## PbMgSeTe [R3m, rhombohedral]
r2SCAN results
lowest Γ-point phonon frequency excluding acoustic modes (imaginary reported as negative): 57.25 1/cm

## Al2PAs [R3m], +2.4% biaxial strain in the (0001) plane
PBEsol results
lowest Γ-point phonon frequency excluding acoustic modes (imaginary reported as negative): 87.29 1/cm
mean high-frequency relative permittivity: 9.076